Simulation summary

At the DFT-PBEsol level, CdInSbSe [R3m] shows an incompressibility of 46 GPa.
According to PET-MAD-S 1.6 (machine-learned potential), Ti2Ru2C3N [Cmmm] has an incompressibility of 248 GPa.
At the DFT-PBEsol level, Ta2HfW3 [Cmmm] shows an incompressibility of 234 GPa.
At the DFT-PBEsol level, La3ScS4 [Cmmm] shows an incompressibility of 92 GPa.